Calculated properties

Crystal, Space group, Functional, Formation energy [eV per atom]
Mn1 O2 Zn1, "I-42d, tetragonal", r2SCAN+U, -1.83
Ca1 Cu1 S3 Sc1, "P2_1/m, monoclinic", HSEsol, -1.81
S12 Sb4 Si3, "P-43m, cubic", r²SCAN, -0.33
As2 Cu2 Sr1, "I4/mmm, tetragonal", r²SCAN, -0.61
Ag1 Gd3 O6, "P-1, triclinic", r2SCAN+rVV10, -2.92
CsCl-type TmAu, Pm-3m, GGA-PBEsol, -0.91
C2 Ca1 Li1 N1, "Pnma, orthorhombic", r2SCAN+rVV10, -0.56
As2 Cd3 Mn3 Te3, "Imm2, orthorhombic", r2SCAN+rVV10, -0.41
Mg2Cr3MoO8, R-3m, r²SCAN, -2.48
As1 Pt1 Y1, "P6_3/mmc, hexagonal", GGA-PBE, -1.23
Fe2 Mo2 O9, "Immm, orthorhombic", r2SCAN+U, -1.77
Ag3 S4 Ta1, "I-43m, cubic", r²SCAN, -0.45
Be2 F8 Na1 Rb3, "P-3m1, trigonal", HSE, -3.17
CoThI5Br, C2/m, r2SCAN+U, -1.06
Cd1 Na2 Se2, "Iba2, orthorhombic", HSE, -1.00
Ca1 P2 Sn2, "P6_3/mmc, hexagonal", r²SCAN, -0.56